Computed values

InGaZnO<sub>4</sub> (amorphous, quench rate = 270 K/ps), O atom (neighbours Ga at 1.91 Å (which has 4 O), Zn at 1.97 Å (4 O), Zn at 2.05 Å (5 O), In at 2.63 Å (6 O); 1.75 Å from the defect) at an O vacancy (charge +2; the missing O was bonded to 1 In, 1 Ga and 1 Zn; nearest metals Ga at 1.7 Å, Zn at 2.4 Å, In at 2.9 Å, Zn at 3.1 Å and In at 3.6 Å) by LAK on r2SCAN geometries (remark: such values missed their lab check; a learned potential made the glass; the structure isn't a minimum in HSE06) => ¹⁷O quadrupolar coupling constant C_Q -4.88 MHz, η<sub>Q</sub> 0.65